Q: What does r²SCAN give for dibarium silicide (101) [Pnma, No. 62] (outermost layer Ba, subsurface Si and, on the other side, outermost layer Ba, subsurface BaSi)?
A: The average surface formation energy is 0.59 J m-2 and the mean direction-averaged surface stress (tensile positive) is 0.7 N/m.